Simulation summary

| formula | symmetry | functional | cell volume per atom [Å³/atom] |
|---|---|---|---|
| BaMg2In4Ga | R-3m | r²SCAN | 27.5 |